Simulation summary

Calculations on the reaction N-InMe2* + N2H4 → N-InMe(NHNH2)* + CH4 (co-reactant's ligand exchange; following N-H* + InMe3 → N-InMe2* + CH4; the grafted In is bonded to one N and two NH2 of the surface) on β-Si3N4(0001) with 6.0 NH2 and 6.0 NH per nm² (1.50 nm² cell) with rev-vdW-DF2//r2SCAN+rVV10 (remark: r2SCAN+rVV10 missed its lab check on barriers) yield a transition-state energy (relative to the separated reactants) of 0.75 eV and a reverse barrier (from the adsorbed products) of 1.44 eV.
With PBE0-D3(BJ) on r2SCAN+rVV10 geometries, we obtain for the reaction Si-O + CH3OH → Si-OCH3 + H-O of one molecule with one Si-O bond in Si28B6P4O75 glass (a borophosphosilicate with Si, B and P in the atomic proportions 14:3:2) (single site chosen for low TS energy, bond length: 1.66 Å, attacked Si coordination: 4 O, leaving O coordination: 1 P + 1 Si, bond angle at that O: 123°) (remark: barely checked against measurements; the glass is a bond-switching model; other bonds change too; probably about 0.2 eV too low, to judge by coupled cluster on molecules; includes a lasting rearrangement of the glass; a higher saddle may lie on the way) a transition-state energy (relative to the free gas and the empty glass) of 0.11 eV.
With rev-vdW-DF2 on r2SCAN+rVV10 geometries, we obtain for the reaction Si-H + CH3OH → Si-OCH3 + H2 of one molecule with one Si-H bond in hydrogenated amorphous silicon, with 10% H (modelled as H12Si108) (at one 1.49 Å bond picked for a low product, with the attacked Si bonded to 1 H and 3 Si, and the leaving H to 1 Si) (remark: barely checked against measurements; a learned potential made the glass; some cells of the glass have a lower form; probably about 0.2 eV too low, to judge by coupled cluster on molecules) a transition-state energy (relative to the free gas and the empty glass) of 1.13 eV.
Calculations on the reaction O-Zr(NEtMe)3* + O3 → O-Zr(NEtMe)2(NMeCHMe-OOOH)* (oxidant's insertion; following O-H* + Zr(NEtMe)4 → O-Zr(NEtMe)3* + HNEtMe; the grafted Zr is bonded to one O and one OH of the surface) on α-cristobalite SiO2(101) with 4.9 single silanols per nm² (1.63 nm² cell) with HSE06-D3(BJ)//r2SCAN+rVV10 (remark: not checked against measurements; a higher saddle may lie on the way; a spin crossing wasn't calculated; one determinant describes ozone poorly) yield a transition-state energy (relative to the separated reactants) of -0.89 eV and a reverse barrier (from an intermediate) of 1.65 eV.
With ωB97M-V//r2SCAN+rVV10, we obtain for the reaction O-H* + WF6 → O-WF5* + HF (first ligand exchange) on AlN(10-10), with one OH on each top Al and one H on each top N (0.93 nm² cell) (remark: r2SCAN+rVV10 missed its lab check on barriers) a transition-state energy (relative to the separated reactants) of -0.78 eV and a reverse barrier (from the adsorbed products) of 0.42 eV.
Calculations on the reaction Si-O + CH3OH → Si-OCH3 + H-O of one molecule with one Si-O bond in amorphous silicon oxycarbide with 9% C and no H (modelled as Si42C10O64) (at one 1.66 Å bond picked as typical, with the attacked Si bonded to 3 O and 1 C, and the leaving O to 2 Si at an angle of 129° to the bond) with rev-vdW-DF2 on r2SCAN+rVV10 geometries (remark: barely checked against measurements; the glass is a bond-switching model; probably about 0.2 eV too low, to judge by coupled cluster on molecules) yield a transition-state energy (relative to the free gas and the empty glass) of 1.71 eV and an activation barrier (from the molecule's lowest state beside the bond) of 2.30 eV.
With PBE0-D3(BJ) on r2SCAN+rVV10 geometries, we obtain for the reaction Ca-O + H2 → Ca-H + H-O of one molecule with one Ca-O bond in vitreous CaMgSi2O6 (one representative bond (d = 2.33 Å), attacked Ca with 8 O neighbours, leaving O with 1 Si, 1 Mg and 2 Ca neighbours at 84°, 91°, 140° to the bond) (remark: barely checked against measurements; a learned potential made the glass; other bonds change too; probably about 0.2 eV too low, to judge by coupled cluster on molecules; the search is unsure in glasses with a metal) a transition-state energy (relative to the free gas and the empty glass) of 1.99 eV.
With PBE0-D3(BJ) on r2SCAN+rVV10 geometries, we obtain for the reaction Si-Si + H2 → Si-H + H-Si of one molecule with one Si-Si bond in silicon-rich hydrogenated amorphous silicon nitride (SiN:H) with 13% H (modelled as Si52N56H16) (mean over 3 typical bonds) (remark: barely checked against measurements; the glass is a bond-switching model; probably about 0.2 eV too low, to judge by coupled cluster on molecules; at some sites a higher saddle may lie on the way) a transition-state energy (relative to the free gas and the empty glass) of 2.39 eV and an activation barrier (from the molecule's lowest state beside the bond) of 1.99 eV.
Calculations on the reaction Si-C + HBr → Si-Br + H-C of one molecule with one Si-C bond in Si40O40N18C10H14 model of amorphous SiOCN with 11 at.% hydrogen (single typical site: bond length 1.84 Å, Si under attack with 1 O and 3 C neighbors, departing C with 2 H and 2 Si neighbors and angles to the bond of 105°, 109° and 114°) with PBE0-D3(BJ) on r2SCAN+rVV10 geometries (remark: barely checked against measurements; the glass is a bond-switching model; probably about 0.2 eV too low, to judge by coupled cluster on molecules; the highest of 2 saddles; a higher saddle may lie on the way) yield a transition-state energy (relative to the free gas and the empty glass) of 2.49 eV and an activation barrier (from the molecule's lowest state beside the bond) of 3.13 eV.
Calculations on the reaction Nb-O + CH3OH → Nb-OCH3 + H-O of one molecule with one Nb-O bond in amorphous Nb2O5 (lowest found in a search over such bonds) with r2SCAN+rVV10 (remark: barely checked against measurements; a learned potential made the glass; probably about 0.2 eV too low, to judge by coupled cluster on molecules; the search is unsure in glasses with a metal; the attacked bond doesn't fully break) yield a transition-state energy (relative to the free gas and the empty glass) of -0.52 eV.
Calculations on the reaction Sn-O + NH3 → Sn-NH2 + H-O of one molecule with one Sn-O bond in vitreous SnO2 (for one 2.12 Å Sn–O linkage taken as typical, its attacked Sn having 6 bonds to O and its outgoing O bridging 4 Sn at 95°, 100° and 117° to the linkage) with rev-vdW-DF2 on r2SCAN+rVV10 geometries (remark: barely checked against measurements; a learned potential made the glass; other bonds change too; probably about 0.2 eV too low, to judge by coupled cluster on molecules; the search is unsure in glasses with a metal) yield a transition-state energy (relative to the free gas and the empty glass) of 2.89 eV.
With r2SCAN on r2SCAN+rVV10 geometries, we obtain for the reaction Si-H + HBr → Si-Br + H2 of one molecule with one Si-H bond in non-crystalline SiC hydrogenated to 42 at.% H (cell formula Si40C44H60) (site-averaged over 3 representative bonds) (remark: barely checked against measurements; the glass is a bond-switching model; probably about 0.2 eV too low, to judge by coupled cluster on molecules; a higher saddle may lie on the way; at some sites it includes a lasting rearrangement of the glass) a transition-state energy (relative to the free gas and the empty glass) of 2.03 eV.
With r2SCAN+rVV10, we obtain for the reaction Si-O + HBr → Si-Br + H-O of one molecule with one Si-O bond in amorphous SiO2 with one OH group to six Si (modelled as Si36O75H6) (at one 1.61 Å bond picked as typical, with the attacked Si bonded to 4 O, and the leaving O to 2 Si at an angle of 156° to the bond) (remark: barely checked against measurements; the glass is a bond-switching model; probably about 0.2 eV too low, to judge by coupled cluster on molecules) a transition-state energy (relative to the free gas and the empty glass) of 1.96 eV and an activation barrier (from the molecule's lowest state beside the bond) of 2.05 eV.
Calculations on the reaction W-O + H2S → W-SH + H-O of one molecule with one W-O bond in amorphous WO3 (at one 1.81 Å bond picked as typical, with the attacked W bonded to 4 O, and the leaving O to 2 W at an angle of 124° to the bond) with PBE0-D3(BJ) on r2SCAN+rVV10 geometries (remark: barely checked against measurements; a learned potential made the glass; its cells are open ones, with large voids; probably about 0.2 eV too low, to judge by coupled cluster on molecules; the search is unsure in glasses with a metal; the attacked bond doesn't fully break) yield a transition-state energy (relative to the free gas and the empty glass) of 0.71 eV and an activation barrier (from the molecule's lowest state beside the bond) of 1.25 eV.
With PBE0-D3(BJ) on r2SCAN+rVV10 geometries, we obtain for the reaction Sn-O + H2O → Sn-OH + H-O of one molecule with one Sn-O bond in amorphous ZnSnO3 (at one 2.02 Å bond picked for a low transition state, with the attacked Sn bonded to 5 O, and the leaving O to 1 Zn and 2 Sn at angles of 117° and 141° to the bond) (remark: barely checked against measurements; a learned potential made the glass; other bonds change too; probably about 0.2 eV too low, to judge by coupled cluster on molecules; the search is unsure in glasses with a metal; the energy may include a settling of the glass) a transition-state energy (relative to the free gas and the empty glass) of 0.27 eV.
Calculations on the reaction Si-CH3 + H2S → Si-SH + CH4 of one molecule with one Si-CH3 bond in organosilica glass (SiCOH) with equimolar CH3 and Si (model composition Si22C22O33H66) (single typical site: bond length 1.85 Å, Si under attack with 3 O and 1 C neighbors, departing C with 3 H and 1 Si neighbors and angles to the bond of 110°, 111° and 112°) with r2SCAN+rVV10 (remark: barely checked against measurements; the glass is a bond-switching model; probably about 0.2 eV too low, to judge by coupled cluster on molecules) yield a transition-state energy (relative to the free gas and the empty glass) of 2.22 eV and an activation barrier (from the molecule's lowest state beside the bond) of 2.65 eV.